Computed values

rev-vdW-DF2//r²SCAN+rVV10 run on a-SiO2 with a surface Si-CH3 concentration of 4.1 × 10¹⁴ cm⁻², etch step (*O)3Si(CH3) + HCl(g) → (*O)3SiCl + CH4(g) (HCl replacing CH3), Si center with bond distances of 1.61, 1.64 and 1.66 Å to O and 1.84 Å to C before reaction, 1.84 Å bond cleaved, 1.45 nm² simulation cell (remark: r2SCAN+rVV10 missed its lab check on barriers; may include the release of crowding strain; one patch of a glass that a learned potential made; one site of one small amorphous model) finished: reaction barrier measured from the adsorbed initial state = 2.14 eV, E(TS) − E(separated reactants) = 1.77 eV, backward activation energy E_a,b (adsorbed products as reference) = 2.94 eV
RPBE//r²SCAN+rVV10 run on Br/Si(001)-(2×1), reaction H2(g) + Br* → H* + HBr(g) (exchange with a surface group; the two bonds swap partners) at a surface Si atom, in-plane supercell area 2.36 nm² (remark: not checked against measurements) finished: activation energy with respect to the adsorbed reactant = 2.38 eV, apparent activation energy (TS relative to the separated reactants) = 2.39 eV, energy barrier of the reverse surface reaction, from adsorbed products = 1.98 eV